Simulation summary

Crystal, Space group, System, Theory, Result
orthorhombic TaNbAsP(010), Imm2, 5.1 Å film, DFT-PBEsol, electronic DOS in a window of about ±0.2 eV centered on the Fermi energy 0.952 states/eV per atom
CoCu, P-6m2, "(11-20) surface, 4.9 Å film", DFT-PBEsol, electronic DOS in a window of about ±0.2 eV centered on the Fermi energy 1.100 states/eV per atom; spin polarization ratio near the Fermi energy -69.97 %; max. atomic spin moment ms 1.791 μB
AuSn4, -, "(001) film, about 10 Å thick, with Pb for the outermost Sn", DFT-PBE, electronic DOS in a window of about ±0.2 eV centered on the Fermi energy 0.506 states/eV per atom
LuH2, -, "slab cut parallel to the (111) plane, about 14 Å thick, with I for the outermost H", r²SCAN+D3(BJ), electronic DOS in a window of about ±0.2 eV centered on the Fermi energy 0.135 states/eV per atom